formula	symmetry	case	theory	bulk modulus [GPa]	experimental value
scheelite-type NaO4I	-	-	PET-OMAD-S (machine-learned potential)	28	-
hafnium silicate	I41/amd	-	PBEsol	231	-
Ti	Fm-3m	-	EAM (force field)	99	Ti (hcp, P63/mmc): bulk modulus 110 GPa
cubic magnesium stannide	-	-	PBEsol	44	bulk modulus 41 GPa
YS	Fm-3m	on the lattice of YSe	PBEsol	58	unstrained YS (Fm-3m): bulk modulus 93 GPa
2H-aluminum nitride	-	-	PET-OMAD-S (machine-learned potential)	193	bulk modulus 201 GPa
Sc4As3P	Pm-3m	-	PBEsol	96	-
NiAgRh2	I4/mmm	-	PBEsol	212	-
InGaN2	P3m1	(0001) biaxial strain, ε = -3%	PBEsol	184	-
NaCl-type rubidium iodide	-	-	PBE	9	bulk modulus 10.6 GPa (rocksalt, 293 K)
NaSbTe2	R-3m	-	PET-OMAD-S (machine-learned potential)	30	-
B2NP	P-4m2	-	optB88-vdW	215	-
LiMg7	P-6m2	-	PBEsol	35	-
Mg2SeS	P4/mmm	-	PET-OMAD-S (machine-learned potential)	69	-
Ti2RuAl	Fm-3m	-	PET-OMat-S (machine-learned potential)	145	-
cadmium aluminate	Fd-3m	fixed ZnAl2O4 cell	PET-OMat-S (machine-learned potential)	272	-